[PET-OMAD-S (machine-learned potential)] TaTiV3Cu [R3m]: energy of mixing ΔE_mix (reference states: Ti2V3Cu and Ta2V3Cu, both in space group R-3m) = 2.350 meV per atom